Simulation summary

| crystal | space group | system | experiment | method | result |
|---|---|---|---|---|---|
| tetragonal TiMoB2O8 | I-4m2 | gap: HSE06, wavelength: 589, thickness: 500 | - | r2SCAN with independent particles and HSE06's gap, at long wavelengths | long-wave refractive index by independent particles 2.49; long-wave birefringence by independent particles 0.069 |
| monoclinic LiInGe2Se4 | C2/m | - | - | r2SCAN+rVV10 | lowest optical vibration 37 cm⁻¹; highest vibration at Γ, with the longitudinal shift 258 cm⁻¹ |
| rhombohedral Sr2La4Ti5O18 | R-3 | - | - | DFT-r2SCAN | net magnetic moment 0.00 μB per atom |
| orthorhombic Ba(SeH)I | P212121 | - | - | r2SCAN+rVV10 | density 4.95 g/cm³; cohesive energy 3.59 eV/atom |
| ZrSn2S6 | C2/m | - | - | PBEsol, on the structure from r2SCAN, of the electrons alone, at long wavelengths | refractive index in PBEsol 2.822; birefringence in PBEsol 0.966 |
| orthorhombic PbBiO2I | Cmcm | - | - | DFT-HSE06 | formation energy -1.07 eV per atom |
| LiBaHSe | P4/nmm | carriers: holes, per-atom: 0.02 | - | DFT-r2SCAN | superconducting temperature with 0.02 holes per atom in r2SCAN 0.0 K; superconducting temperature by anisotropic theory with 0.02 holes per atom in r2SCAN 0.0 K; electron-phonon coupling λ with 0.02 holes per atom in r2SCAN 0.20; logarithmic mean energy of the phonons that couple with 0.02 holes per atom in r2SCAN 17.2 meV |
| TlAlF4 | Cmcm | - | TlAlF4 (tetragonal, P4/mmm): density 6.09 g/cm³ | DFT-HSE06 | calculated least direct gap 5.31 eV; density 5.57 g/cm³; energy above competing phases 8 meV/atom |